[GGA-PBEsol] InNbO₄ (I4₁/a): formation energy = -2.29 eV per atom
[PET-OMat-S (machine-learned potential)] Si₃C₂Ge (Pmn2₁): formation energy = 0.08 eV per atom
[LDA] Ni₆TiSi₂Ge₂ (Amm2) (remark: doubtful: it includes the strain energy of another functional's geometry): formation energy = -0.57 eV per atom
[mBEEF] YPdSn (P6̄2m) (remark: doubtful: it includes the strain energy of another functional's geometry): formation energy = -1.10 eV per atom
[r²SCAN] Ti₃PdPt₂Ge₂Si (Amm2): formation energy = -0.86 eV per atom
[HSE] Be₂Cu₄SiGeSe₈ (Imm2) (remark: doubtful: it includes the strain energy of another functional's geometry): formation energy = -0.46 eV per atom
[r²SCAN] Ge₈SnSi (Cm): formation energy = 0.03 eV per atom
[LDA] Nb₂WRuO₈ (Cmmm) (remark: doubtful: it includes the strain energy of another functional's geometry): formation energy = -2.50 eV per atom
[GGA-PBEsol] La2Rh5B4 (Fmmm): formation energy = -0.72 eV per atom
[GGA-PBEsol] Y₂MoWAs₆ (Pm): formation energy = -0.14 eV per atom
[GGA-PBEsol] Nb₃WC₄ (Fmm2): formation energy = -0.21 eV per atom
[LDA] Sb₆S₄Te₅ (Cm), sheet, 1 layer (remark: doubtful: it includes the strain energy of another functional's geometry): formation energy = -0.12 eV per atom
[SevenNet-0 (machine-learned potential)] Sc3Ru2Ni (P4/mmm): formation energy = -0.60 eV per atom
[r²SCAN] Ni₄Co₈PdPt₃ (P3m1) (remark: doubtful: it includes the strain energy of another functional's geometry): formation energy = 0.02 eV per atom
[LDA] TiVMoCo (P4mm) (remark: doubtful: it includes the strain energy of another functional's geometry): formation energy = -0.16 eV per atom
[GGA-PBEsol] BeP₂ (C2/c): formation energy = -0.34 eV per atom
[GGA-PBEsol] V₂Sn (I4/mmm): formation energy = -0.12 eV per atom
[r²SCAN] BaSrCu₃O₅ (Amm2): formation energy = -1.65 eV per atom
[HSE] YAgSSe (R3̄m): formation energy = -1.46 eV per atom
[revTPSS] AgCd₂BSe₄ (I4̄) (remark: doubtful: it includes the strain energy of another functional's geometry): formation energy = -0.24 eV per atom
[GGA-PBEsol] Hf₃Ti₂N₅ (I4/mmm): formation energy = -1.87 eV per atom
[r2SCAN+rVV10] NaO2Cl (C2/c): formation energy = -0.79 eV per atom; vs lab value: formation enthalpy = -72.65 kcal/mol (298 K)
[mBEEF] InGaAs₂ (P4̄m2) (remark: doubtful: it includes the strain energy of another functional's geometry): formation energy = -0.36 eV per atom
[r2SCAN+rVV10] SnBiSe (P3m1): formation energy = -0.26 eV per atom